Computed values

r²SCAN+rVV10 gives Sc5GeSe5 in C2/m a ρ of 4.78 g/cm^3, an energy relative to the most stable decomposition products of -17 meV/atom, an E_coh per atom of 5.31 eV atom⁻¹ and a density of states at the Fermi energy of 0.22 per eV per atom.